1. hcp Cd [P63/mmc]: PBEsol lattice parameter a 2.959 Å, c 5.541 Å, ρ 8.887 g/cm3, mean nearest-neighbour distance 2.959 Å, average distance from Cd to its 12 nearest neighbors 3.107 Å [expt.: a = 2.979, c = 5.619 Å (hexagonal), density 8650 kg/m³ (hcp, 293 K)]
2. GaAl3N4 [Pm], neutral vacancy on the N sublattice (V_{N}) (site 1 of 4), 32-atom simulation cell, with respect to the elemental phases: PBEsol ΔEf 5.49 eV